Calculated properties

## amorphous InGaZnO4 (cooled at 3 K/ps), O atom (neighbours Ga at 1.81 Å (which has 4 O), Zn at 1.88 Å (4 O), In at 2.10 Å (5 O); 3.72 Å from the defect) at an O vacancy holding one H (charge -1; as H on metal; the missing O was bonded to 2 In and 1 Zn; nearest metals Zn at 1.4 Å, Ga at 1.5 Å, In at 2.4 Å, Zn at 2.9 Å and Zn at 3.5 Å)
LAK ΔSCF on r2SCAN geometries results
remark: not checked against measurements; a learned potential made the glass; metals trap two of the electrons, and in HSE06 such forms are almost never as stable as charge +1; without the cell's charged background, about 0.2 eV higher per unit of positive charge
core-level O 1s binding-energy shift (relative to its element's mean in the defect-free film): -0.58 eV

## amorphous Al2O3/amorphous InGaZnO4 heterostructure, O atom (bonded to 1 H at 0.99 Å, 1 Ga at 1.88 Å and 1 In at 2.23 Å; bonded to the added H; 3.8 Å into the amorphous InGaZnO4 from the interface) at interstitial H (charge +1; 4.7 Å into the amorphous InGaZnO4 from the interface) in a stack
HSE06 ΔSCF results
remark: atoms' shifts narrowly missed their lab check; one small model of the interface; includes a wider rearrangement of the stack; not converged with the cell's size
core-level O 1s binding-energy shift (relative to the mean line inside the amorphous InGaZnO4 without the defect): 1.89 eV

## amorphous indium gallium zinc oxide with an atomic ratio of In:Ga:Zn = 1:1:2, O atom (neighbours Ga at 1.89 Å (which has 3 O), Zn at 1.98 Å (4 O), Zn at 2.07 Å (4 O), In at 2.27 Å (6 O); 2.43 Å from the defect) at an O vacancy (charge 0; the missing O was bonded to 2 Ga and 1 Zn; nearest metals Ga at 1.4 Å, Ga at 1.4 Å, Zn at 2.1 Å, In at 3.1 Å and Zn at 3.2 Å)
HSE06 ΔSCF on r2SCAN geometries results
remark: not checked against measurements; a learned potential made the glass
core-level O 1s binding-energy shift (relative to its element's mean in the defect-free film): 0.25 eV

## monoclinic hafnium dioxide (space group #14), pair made of a missing O atom and a missing O atom, charge -2, on the O site with 4 Hf at 2.14 to 2.25 Å, atom: O with 3 Hf at 2.00 to 2.33 Å, 4.0 Å from the defect
r2SCAN ΔSCF results
remark: such values missed their lab check; the ground state's spin is unsure
core-level O 1s binding-energy shift (relative to the same site in the perfect crystal): -0.69 eV
core-level O 1s binding-energy shift (relative to the mean over O's sites in the perfect crystal): -0.94 eV
initial-state part of the O 1s shift (relative to the same site in the perfect crystal): -0.58 eV
final-state (screening) part of the O 1s shift (relative to the same site in the perfect crystal): -0.11 eV